Simulation summary

* beta-Si₃N₄, Mg incorporated on the Si sublattice, net spin 1 μB at charge -1 and 0 μB at charge -2: HISS (remark: such values missed their lab check) Franck–Condon energy E_FC in final charge state -1, from the ground-state geometry of initial charge state -2 0.96 eV, Huang–Rhys factor in charge state -1, starting from the geometry of charge state -2 12, effective vibrational energy ħΩ of the charge -1 state along the -1/-2 configuration coordinate 71 meV, Franck–Condon energy E_FC in final charge state -2, from the ground-state geometry of initial charge state -1 1.06 eV, Huang–Rhys factor in charge state -2, starting from the geometry of charge state -1 12, effective vibrational energy ħΩ of the charge -2 state along the -1/-2 configuration coordinate 80 meV
* monoclinic HfO₂, Mo incorporated on the Hf sublattice, net spin 2 μB at charge -2 and 1 μB at charge -3: DD-r²SCAN (remark: one charge is never the lowest (negative U); such values missed their lab check) Franck–Condon energy E_FC in final charge state -2, from the ground-state geometry of initial charge state -3 1.45 eV, Huang–Rhys factor in charge state -2, starting from the geometry of charge state -3 52, effective vibrational energy ħΩ of the charge -2 state along the -2/-3 configuration coordinate 24 meV, effective vibrational energy ħΩ of the charge -3 state along the -2/-3 configuration coordinate 26 meV